DFT results

According to GGA-PBEsol, a neutral N vacancy defect (site 1 of 6) in Ga5AlN6 (Cm, monoclinic) (36-atom cell, from the pure elements) has a formation energy of 4.89 eV. According to r2SCAN+rVV10, GeH (P-3m1, trigonal) has an orientationally averaged effective hole mass (harmonic average) of 0.134 m0. At the HSE06@PBE level, CsNa2BO3(1 0 0) surface (Pmmn, orthorhombic) (8.8 Å film) shows a calculated VBM–CBM gap of 3.33 eV. At the GGA-PBEsol level, LaNi2Ge2(1 0 0) surface (I4/mmm, tetragonal) (4.2 Å film) shows a γ_surf of 1.40 J/m². According to r2SCAN meta-GGA, A-type Y2O3(0001) surface (5.8 Å film) has an EA of 2.08 eV. Experimentally, Y2O3 (Ia-3) has an electron affinity of 1.84 eV. According to GGA-PBEsol, NaAgSc2Te4 (P4/mmm, tetragonal) has a formation enthalpy of -0.82 eV/atom. At the GGA-PBE level, Sb incorporated on the Pb sublattice in PbGeO4 (Cmmm, orthorhombic) (1 in 4) shows a lattice parameter a of 6.706 Å, a lattice constant b of 6.796 Å, a lattice parameter c of 3.178 Å, an average distance from the dopant site to its 6 nearest neighbors of 2.045 Å and a change in cell volume per atom of -0.802 %. At the MACE-MPA-0 (machine-learned potential) level, Hf3ZrN4 (Imm2) shows a bulk modulus K of 260 GPa. At the optB88-vdW level, a 2D form of Sn2WCrS8 (Pmm2, orthorhombic) (1 layer) (remark: doubtful) shows an E_vac − EF of 3.89 eV. According to PBE+D3(BJ), a sheet of Hf2TiS6 (C2/m) (2 layers) has a calculated VBM–CBM gap of 0.50 eV. At the GGA-PBEsol level, the (11-20) surface of Ta2Nb2C3 (R3m) (4.7 Å film) shows a density of states within about 0.2 eV of the Fermi energy of 0.634 states/eV per atom. According to HSE06 hybrid DFT, a sheet of BN (P-6m2) (3 layers) has an EA of 0.83 eV. As measured, BN (cubic, F-43m) has an electron affinity of -0.3 eV. At the PET-MAD-S 1.6+D3(BJ) (machine-learned potential) level, In2AlAsSb2(11-20) surface (P3m1, trigonal) (9.0 Å film) shows a γ_surf of 0.64 J/m². At the GGA-PBEsol level, Fe2Co3MnNi2 (Pmmm, orthorhombic) shows a density of states within about 0.4 eV of the Fermi energy of 1.164 states/eV per atom, a spin polarisation of the electronic states near the Fermi level of -8.10 % and a largest atomic spin magnetic moment of 2.761 μB. According to PBE+D3(BJ), HfSSe (Cm) (remark: doubtful) has an electron effective mass m* of 0.48 m0. According to GGA-PBE, NaYS2(11-20) surface (R-3m, rhombohedral) (6.0 Å film) has a γ_surf of 0.90 J/m².